Calculations on the Fe_Pd defect (12-fold site) in Pd7CuP2 (#69) (1 in 21) with r2SCAN meta-GGA yield a unit cell dimension a of 5.554 angstrom, a b of 5.560 angstrom, a unit-cell edge length c of 19.07 angstrom, an average of the 12 shortest interatomic distances from the doping site of 2.740 angstrom and a relative change in mean atomic volume of -0.329 %.
With r2SCAN meta-GGA, we obtain for AgCuAl2Te4 (I-42m) a unit cell dimension a of 6.092 angstrom, a unit-cell edge length c of 12.47 angstrom, a calculated density of 5.279 g cm⁻³, a mean distance to the closest neighbouring atom of 2.618 angstrom and a mean Al–neighbor distance (4 nearest neighbors) of 2.656 angstrom.
With r2SCAN meta-GGA, we obtain for Sc substituting for Sr in BaSr2S3 (Immm) (1 in 10) a unit cell dimension a of 4.301 angstrom, a b of 6.138 angstrom, a unit-cell edge length c of 12.99 angstrom, an average of the 6 shortest interatomic distances from the doping site of 2.773 angstrom and a relative change in mean atomic volume of -3.061 %.
With r2SCAN meta-GGA, we obtain for Y3Sc3IrTe2 (#157) a unit cell dimension a of 7.985 angstrom and a unit-cell edge length c of 4.002 angstrom.